Calculations on KLaZr2O6 (space group Pmm2) with DFT (PBE) (remark: doubtful) yield a hole effective mass mh* harmonically averaged over directions of 1.905 mₑ. With DFT (r2SCAN), we obtain for SnSi7C8 (space group P3m1) (+2.4% biaxial strain in the (0001) plane) a hole effective mass mh* harmonically averaged over directions of 0.629 mₑ, a strain energy of 20.99 meV atom⁻¹ and an average of the two in-plane principal stresses (tension taken as positive) of 12.13 GPa. Calculations on YTaO4 (yttrium tantalate) (space group P-4m2) with RPBE yield a hole effective mass mh* harmonically averaged over directions of 1.488 mₑ. With PW91, we obtain for ScCu2InO4 (space group P-3m1) a hole effective mass mh* harmonically averaged over directions of 2.881 mₑ. With DFT (PBE), we obtain for CdSnO3 (cadmium metastannate) (space group R32) (under biaxial strain of +1.6% in the (11-20) plane) (remark: doubtful) a hole effective mass mh* harmonically averaged over directions of 1.570 mₑ. With DFT (PBE), we obtain for Ba2ZrPbO6 (space group Fm-3m) (under biaxial strain of -2% in the (001) plane) (remark: doubtful) a hole effective mass mh* harmonically averaged over directions of 1.270 mₑ. With DFT (PBEsol), we obtain for Cs2Pb2Br3I3 (space group Pmmm) (at 2 GPa) a hole effective mass mh* harmonically averaged over directions of 0.079 mₑ. With DFT (PBEsol), we obtain for Mg3ZnTe4 (space group Cmmm) (uniaxially strained by +3% along [001], zero transverse strain) (remark: doubtful: the gap is so narrow that the bands may be inverted) a hole effective mass mh* harmonically averaged over directions of 0.427 mₑ. With DFT (PBE), we obtain for O3-sodium cobalt oxide (space group R-3m) (under an applied pressure of 10 GPa) (remark: doubtful) a hole effective mass mh* harmonically averaged over directions of 3.530 mₑ. With SCAN, we obtain for SnAsO3 (space group Fm-3m) a hole effective mass mh* harmonically averaged over directions of 1.006 mₑ. Calculations on Ag2H6SeSO10 (space group P1) with vdW-DF-C09 (remark: doubtful) yield a hole effective mass mh* harmonically averaged over directions of 3.660 mₑ. With SCAN, we obtain for NaNbN2 (space group R-3m) (+3% biaxial strain in the (0001) plane) a hole effective mass mh* harmonically averaged over directions of 0.303 mₑ, a strain energy of 28.23 meV atom⁻¹ and an average of the two in-plane principal stresses (tension taken as positive) of 12.68 GPa.